First-principles data

When ClFRb (I4/mmm) is calculated with SevenNet-0 (machine-learned potential) (remark: without LO-TO splitting), the ω_max(Γ) is 369 cm^-1.